Computed values

We ran HISS on LaYSnSe in R3m and found that its density of electronic states g(E) within roughly 0.2 eV on either side of the Fermi level is 0.223 states/eV per atom and its ⟨vF⟩ is 5.282 10⁵ m/s. We ran DFT (LDA) on YPdZnGe₂ in I-4m2 and found that its density of electronic states g(E) within roughly 0.2 eV on either side of the Fermi level is 0.198 states/eV per atom. When La₃Sb₂Se in P-3m1 is calculated with DFT (r2SCAN), the density of electronic states g(E) within roughly 0.2 eV on either side of the Fermi level is 0.361 states/eV per atom, the Drude ħω_p (rms average over x, y and z) is 3.090 eV, the Drude plasma frequency for light polarized in the basal plane is 3.275 eV, the c-axis Drude plasma frequency is 2.682 eV, the direction-averaged resistivity scaling figure of merit (ρ0λ) is 30.52 10⁻¹⁶ Ω m² and the ρλ figure of merit for basal-plane transport is 27.39 10⁻¹⁶ Ω m². When Sn₃Se₄Te₂ in P-3m1 (ε_[11-20] = +0.8%, uniaxial) is calculated with r²SCAN+D3(BJ)+SOC, the density of electronic states g(E) within roughly 0.2 eV on either side of the Fermi level is 0.148 states/eV per atom. When Mg₂GaGe in Amm2 is calculated with MN12-L, the density of electronic states g(E) within roughly 0.2 eV on either side of the Fermi level is 0.165 states/eV per atom and the ⟨vF⟩ is 9.167 10⁵ m/s. We ran r²SCAN+SOC on metallic rhodium (Rh) in P6₃/mmc (+2% isotropic strain within the (0001) plane) and found that its density of electronic states g(E) within roughly 0.2 eV on either side of the Fermi level is 1.523 states/eV per atom, its ⟨vF⟩ is 3.889 10⁵ m/s, its energy relative to the unstrained structure is 18.13 meV/atom and its mean biaxial stress (tension positive) is 9.836 GPa. When Au2TiAl in Fm-3m is calculated with SCAN+rVV10, the density of electronic states g(E) within roughly 0.2 eV on either side of the Fermi level is 0.428 states/eV per atom and the ⟨vF⟩ is 4.982 10⁵ m/s. When SnPbGe2Te6 in P312 (-1% biaxial strain in the (0001) plane) is calculated with rVV10, the density of electronic states g(E) within roughly 0.2 eV on either side of the Fermi level is 0.458 states/eV per atom, the energy relative to the unstrained structure is 1.227 meV/atom and the mean biaxial stress (tension positive) is -0.608 GPa. We ran hybrid DFT (HSE06) on MgLa2 in Cmcm (+1% biaxial strain in the (001) plane, other dimensions held) and found that its density of electronic states g(E) within roughly 0.2 eV on either side of the Fermi level is 1.005 states/eV per atom, its energy relative to the unstrained structure is 1.751 meV/atom and its mean biaxial stress (tension positive) is 0.735 GPa. When Ti₄MoIr₃ in I4/mmm is calculated with HISS, the density of electronic states g(E) within roughly 0.2 eV on either side of the Fermi level is 0.403 states/eV per atom. We ran DFT (PBEsol) on SrScSn in P4/nmm and found that its density of electronic states g(E) within roughly 0.2 eV on either side of the Fermi level is 1.365 states/eV per atom, its G_Hill is 20.94 GPa, its modulus of elasticity (Hill average) is 53.58 GPa, its second-order elastic constant C11 is 75.52 GPa, its second-order elastic constant C12 is 11.75 GPa and its second-order elastic constant C13 is 33.25 GPa. When Y₂HfTi₃Ir₄ in C222 (ε_[100] = +0.8%, uniaxial) is calculated with DFT (r2SCAN), the density of electronic states g(E) within roughly 0.2 eV on either side of the Fermi level is 0.940 states/eV per atom, the energy relative to the unstrained structure is 0.458 meV/atom and the stress along the uniaxial loading direction (positive for tension) is 1.071 GPa. We ran LDA+U on infinite-layer LaNiO₂ (-0.8% isotropic strain within the (001) plane) and found that its density of electronic states g(E) within roughly 0.2 eV on either side of the Fermi level is 0.119 states/eV per atom, its spin polarization near EF is 38.23 % and its largest single-site spin moment (m_max) is 0.856 Bohr magnetons. When Cr3Si-type Mo₃Al is calculated with DFT (PBEsol), the density of electronic states g(E) within roughly 0.2 eV on either side of the Fermi level is 0.448 states/eV per atom. When Mg2CuAu4 in I4/mmm is calculated with DFT (r2SCAN) (remark: doubtful), the density of electronic states g(E) within roughly 0.2 eV on either side of the Fermi level is 0.315 states/eV per atom. When Ga₂AsSb in P4/nmm is calculated with AM05 (remark: doubtful), the density of electronic states g(E) within roughly 0.2 eV on either side of the Fermi level is 0.330 states/eV per atom.